## C3K4O11U (C2/c)
r²SCAN results
Bader partial charge averaged over K sites: 0.89 e
Bader partial charge averaged over U sites: 3.00 e
Bader partial charge averaged over C sites: 2.34 e
Bader partial charge averaged over O sites: -1.23 e

## F2NaNbO2 (P2_1/c)
r²SCAN results
Bader partial charge averaged over Na sites: 0.91 e
Bader partial charge averaged over Nb sites: 2.96 e
Bader partial charge averaged over O sites: -1.16 e
Bader partial charge averaged over F sites: -0.77 e

## AsKNaSe3 (Cmcm)
r2SCAN+rVV10 results
Bader partial charge averaged over K sites: 0.82 e
Bader partial charge averaged over Na sites: 0.85 e
Bader partial charge averaged over As sites: 0.51 e
Bader partial charge averaged over Se sites: -0.73 e

## Cu4NiZn4 (I4/mmm)
r²SCAN results
Bader partial charge averaged over Ni sites: -0.17 e
Bader partial charge averaged over Cu sites: -0.10 e
Bader partial charge averaged over Zn sites: 0.14 e

## CuRhSc2 (Fm-3m)
r²SCAN results
Bader partial charge averaged over Sc sites: 1.54 e
Bader partial charge averaged over Rh sites: -2.00 e
Bader partial charge averaged over Cu sites: -1.08 e

## Ce2H2SeTe (P-3m1)
r²SCAN results
Bader partial charge averaged over Ce sites: 1.76 e
Bader partial charge averaged over H sites: -0.61 e
Bader partial charge averaged over Te sites: -1.08 e
Bader partial charge averaged over Se sites: -1.22 e

## Co6LaY2 (P6/mmm)
r²SCAN results
Bader partial charge averaged over La sites: 1.39 e
Bader partial charge averaged over Y sites: 1.69 e
Bader partial charge averaged over Co sites: -0.79 e

## PdTe2 (Cmce)
r2SCAN+rVV10 results
Bader partial charge averaged over Pd sites: -0.16 e
Bader partial charge averaged over Te sites: 0.08 e

## C7H6AgN5 (P2_1/c)
r2SCAN+rVV10 results
Bader partial charge averaged over Ag sites: 0.58 e
Bader partial charge averaged over C sites: 0.20 e
Bader partial charge averaged over N sites: -0.62 e
Bader partial charge averaged over H sites: 0.19 e

## Cd2In2Pd3 (R-3m)
r²SCAN results
Bader partial charge averaged over Pd sites: -0.61 e
Bader partial charge averaged over Cd sites: 0.31 e
Bader partial charge averaged over In sites: 0.61 e

## O4TiV (Pm)
r2SCAN+U results
Bader partial charge averaged over Ti sites: 2.40 e
Bader partial charge averaged over V sites: 2.23 e
Bader partial charge averaged over O sites: -1.16 e

## Ir3Mg2Sn (P-3m1)
r²SCAN results
Bader partial charge averaged over Mg sites: 1.63 e
Bader partial charge averaged over Ir sites: -1.40 e
Bader partial charge averaged over Sn sites: 0.94 e

## beta-brass (CuZn) (Pm-3m)
r²SCAN results
Bader partial charge averaged over Cu sites: -0.17 e
Bader partial charge averaged over Zn sites: 0.17 e

## Mg4Rh3Ag (R-3m)
r²SCAN results
Bader partial charge averaged over Mg sites: 1.58 e
Bader partial charge averaged over Rh sites: -1.73 e
Bader partial charge averaged over Ag sites: -1.12 e

## Mn5P2Si (Immm)
r²SCAN results
Bader partial charge averaged over Mn sites: 0.57 e
Bader partial charge averaged over Si sites: -0.63 e
Bader partial charge averaged over P sites: -1.12 e

## Ag4F5Pd (I4/m)
r²SCAN results
Bader partial charge averaged over Ag sites: 0.57 e
Bader partial charge averaged over Pd sites: 1.31 e
Bader partial charge averaged over F sites: -0.72 e

## Mg5Rh (C2/m)
r²SCAN results
Bader partial charge averaged over Mg sites: 0.97 e
Bader partial charge averaged over Rh sites: -4.83 e

## TaAgAl (P21/m)
r²SCAN results
Bader partial charge averaged over Ta sites: 0.07 e
Bader partial charge averaged over Ag sites: -0.58 e
Bader partial charge averaged over Al sites: 0.52 e

## BaCr2MnO8 (P-3m1)
r2SCAN+U results
Bader partial charge averaged over Ba sites: 1.70 e
Bader partial charge averaged over Mn sites: 1.71 e
Bader partial charge averaged over Cr sites: 2.20 e
Bader partial charge averaged over O sites: -0.97 e

## Sr2Cr2F10·H2O (Cmce)
r2SCAN+U results
Bader partial charge averaged over Sr sites: 1.75 e
Bader partial charge averaged over Cr sites: 2.06 e
Bader partial charge averaged over O sites: -1.24 e
Bader partial charge averaged over H sites: 0.66 e
Bader partial charge averaged over F sites: -0.77 e

## Mg2PdZr (F-43m)
r²SCAN results
Bader partial charge averaged over Mg sites: 1.37 e
Bader partial charge averaged over Zr sites: 0.88 e
Bader partial charge averaged over Pd sites: -3.63 e

## Zr5Si2Sb2 (Cmce)
r²SCAN results
Bader partial charge averaged over Zr sites: 1.30 e
Bader partial charge averaged over Si sites: -1.71 e
Bader partial charge averaged over Sb sites: -1.54 e

## Hf2PdZn (P4/mmm)
r²SCAN results
Bader partial charge averaged over Hf sites: 1.33 e
Bader partial charge averaged over Pd sites: -1.61 e
Bader partial charge averaged over Zn sites: -1.04 e

## La3RuGa (Pnma)
r²SCAN results
Bader partial charge averaged over La sites: 1.05 e
Bader partial charge averaged over Ru sites: -1.70 e
Bader partial charge averaged over Ga sites: -1.45 e